Calculated properties

SiO2 (P41212), at 6 GPa / HSE06@PBE / calculated band gap 7.84 eV; vs measured: SiO2 (phase not stated) at ambient pressure: band gap = 9.0 eV (300 K)
Ga5AlN6 (P3m1), -1.5% biaxial strain in the (0001) plane, other dimensions held / HSE06@PBE / calculated band gap 3.64 eV